Calculated properties

## Cu [Fm-3m, no. 225], substitutional Al-Si pair (both on Cu sites), cell with 108 lattice sites, actual separation 2.70 Å, nominal site separation 2.53 Å, 4 mutual host neighbours
RPBE on rescaled r2SCAN geometries results
remark: the same calculation in r2SCAN missed its lab check on indium's pairs in Cu and Ag
binding energy (positive if they attract): -0.110 eV